alpha-GeTe (space group R3m), Gd on Ge's site | r²SCAN+rVV10 | distance from the Gd atom to its nearest neighbour, Te (charge +1): 3.05 Å | displacement of the Gd atom from the lattice site (charge +1): 0.37 Å